Simulation summary

In the lab, SiO2 (alpha, P3121) shows a formation enthalpy of -910.94 kJ/mol, or -3.1471 eV/atom (298 K). At the PBEsol level, hexagonal silica in #182 shows a formation energy of -2.85 eV/atom.
According to PBEsol, monoclinic La₃NaAu₂O₆ in #12 has a formation energy of -2.39 eV/atom.
According to r2SCAN, InGa2Sb2As in Cm has a formation energy of -0.27 eV/atom.
According to RPBE, trigonal Lu₂ScGa₉ in #164 has a formation energy of -0.45 eV/atom.
According to PBE, orthorhombic GaAlNSb in #25 has a formation energy of -0.13 eV/atom.
At the PBEsol level, monoclinic CaVAsO₆ in #8 shows a formation energy of -2.20 eV/atom.
According to PET-OMAD-S (machine-learned potential), orthorhombic HfZrSi₂ in #65 has a formation energy of -0.58 eV/atom.
At the PET-MAD-S 1.6 (machine-learned potential) level, rhombohedral SnSiGe₂ in #160 shows a formation energy of 0.08 eV/atom.
According to PET-OMat-S (machine-learned potential), orthorhombic AuBiS₂ in #38 has a formation energy of -0.04 eV/atom.
At the revPBE level, orthorhombic InNa₃O₂ in #47 shows a formation energy of -0.94 eV/atom.
At the rev-vdW-DF2 level, hexagonal WHfS₄ in #187 shows a formation energy of -1.16 eV/atom.
At the PBE level, tetragonal TlGa₂Sb₃ in #119 shows a formation energy of -0.04 eV/atom.